Calculated properties

MgYAl (P31m), Ga substituting for Al (next to 3 Mg and 6 Y), 1 in 9 / DFT (PBEsol) / average DOS within approximately ±0.4 eV of the Fermi level 0.392 states/eV per atom
Pt4Ni2GeSi2 (Pm) / r2SCAN meta-GGA / unit-cell parameter a 6.332 Å / lattice constant b 3.565 Å / c lattice constant 6.346 Å
BaSrPt (11-20) (No. 156), 6.6 Å thick film / DFT (PBEsol) / E_surf 0.60 J/m²
GeCu₂O₄ (No. 70), W_Cu, on 1 of 8 sublattice sites / DFT (PBEsol) (remark: doubtful: the moment doesn't fit the electron count, so bands are partly filled on this k-mesh) / total spin magnetic moment of the cell 1.125 μB / largest local spin magnetic moment μ_spin 0.543 μB